{"compound": "CrTi3C3N", "space_group": "Cm", "system": "neutral N vacancy defect (Vac_{N}), periodic cell with 32 atoms", "method": "GGA-PBEsol", "density of states within about 0.4 eV of the Fermi level [states/eV per atom]": 0.351, "spin polarisation near the Fermi level [%]": 8.48, "net spin moment of the cell [μB]": 1.663, "largest spin moment on one atom [μB]": 1.092}
{"compound": "In2AlAs3", "space_group": "P6_3mc", "system": "neutral In interstitial (In_{i}), periodic cell with 36 atoms", "method": "r²SCAN", "largest shift of a host atom [Å]": 0.276}
{"compound": "MnFe2Ni9", "space_group": "Cmmm", "system": "Ag substitutional on Ni (Ag_{Ni}) (site 4 of 4), x_Ag = 11.1%", "method": "r²SCAN", "density of states within about 0.4 eV of the Fermi level [states/eV per atom]": 0.596, "spin polarisation near the Fermi level [%]": -50.20, "net spin moment of the cell [μB]": 15.39, "largest spin moment on one atom [μB]": 3.812}
{"compound": "Ge11Si5", "space_group": "Cm", "method": "SOGGA11", "calculated gap between filled and empty levels [eV]": 0.111}